Simulation summary

r²SCAN run on Pt5HgZn4 in P4/m finished: lowest principal value of ρ_e-ph at 300 K from the r2SCAN functional = 3.49 uOhm cm, resistivity anisotropy ρ_max/ρ_min (r2SCAN) = 1.62, phonon contribution to the electrical resistivity at 77 K (Ziman formula) = 0.94 uOhm cm, temperature coefficient of resistivity (TCR) due to electron-phonon scattering at 300 K, calculated with r2SCAN = 0.347 % per K, Drude relaxation time at 300 K (r2SCAN) = 23.3 fs, intraband plasma energy at the r2SCAN level = 6.70 eV
r2SCAN, Reuss's bound at 300 K run on Os15 Pd1 Si16 in #146 finished: B_R (300 K, r2SCAN) = 199.6 GPa
phonons alone in r2SCAN, at 300 K run on Zr2MoN2 in P4/nmm, spin-orbit: if heavy finished: intrinsic (phonon-limited) resistivity ρ_e-ph at T = 300 K (r²SCAN plus SOC correction, if any) = 19.47 uOhm cm, electron mean free path λ at 300 K (r2SCAN, with any SOC correction) = 8.8 nm
r²SCAN run on In1 Nb4 O6 in #123, (001) surface finished: surface energy = 0.6 J m-2
r²SCAN run on N1 O1 Ta1 in #109 finished: mass density = 8.93 g/cm³, energy above the lowest-energy combination of other phases = 74 meV per atom, cohesive energy = 7.30 eV/atom
r²SCAN run on Al2 S3 in #9 finished: heat of formation = -1.2 eV/atom [experiment: Al2 S3 (P61): formation enthalpy -172.9 kcal/mol (298 K, combustion microbomb calorimetry)]
r²SCAN run on BiSbS3 in P21/m finished: magnetic moment = 0.0 μB/atom
SCAN run on Li1 O2 Ru1 in #227 finished: mass density = 6.36 g/cm³, total density of states (TDOS) at E_F = 0.24 per eV per atom